Compound, Case, Functional, Remark, Result
aqueous etch step in which H2O cleaves the Ge-Ge bond of GeH2(GeH3)-GeH3 (cluster model of Ge) with assistance from H3PO4, "3 additional explicit water molecules, 1 M etchant, direct pathway without adduct formation", r2SCAN-D4/SMD//B3LYP-D4, this method missed its lab check, "free energy of the pre-reaction complex with respect to the isolated reactants at 25 °C 25.3 kJ/mol; Gibbs free energy change from the isolated reactants to the first transition state, where the germanium–oxygen bond forms and the germanium–germanium bond breaks, at 25 °C 177.0 kJ/mol; Gibbs free energy of the intermediate (bond cleaved, new group on the central atom) relative to the separated reactants at 25 °C 154.7 kJ/mol; ΔG(separated reactants → product complex) at 25 °C 47.9 kJ/mol"
"InGaZnO4 (amorphous, 6.9 surface OH per nm²)", "surface O atom (bonded to Ga and In, and to Zn of the adsorbate; 2.2 Å below the adsorbate-free surface's top heavy atom) beside intact adsorbed ZnCl2, areal coverage of 0.86 per square nanometer", HSE06 ΔSCF on r2SCAN+rVV10 geometries, "its lab check passed, but had no case like this; one small patch, and a learned potential made the glass; the surface is metastable, as it has a lower form; a bond of the surface opens", "O 1s BE (vs. E_vac of the adsorbate-free surface, one-point calibration to experiment) 535.20 eV; binding energy offset of the oxygen 1s photoemission peak from the substrate's own peak 0.66 eV"
amorphous BN (sp²-bonded) containing one interstitial Ga atom, "ensemble mean over amorphous models, lowest-energy site in each", r2SCAN, "not checked against measurements; the glass is a bond-switching model; charge or spin leaves the guest in some cells; an electronic state is unsure; a charge between them is left out, as it didn't stay on the guest; inside a band", charge-state transition level (3+/+) referenced to the VBM -0.78 eV
reaction RhCp(CO)2* + O* → RhCp(CO)* + CO2* on Rh(111), -, harmonic transition-state theory on optB88-vdW//rev-vdW-DF2, "the same calculation in rev-vdW-DF2 missed its lab check on barriers; a lower path, on which other bonds change too, may exist", "log10 of the forward rate constant in s⁻¹ at 200 °C, per site at unit coverages -1.1; log10 of the forward rate constant in s⁻¹ at 300 °C, per site at unit coverages 1.3; log10 of the forward rate constant in s⁻¹ at 400 °C, per site at unit coverages 3.0; log10(k_rev/s⁻¹) at 300 °C, per site at unit coverages 3.0"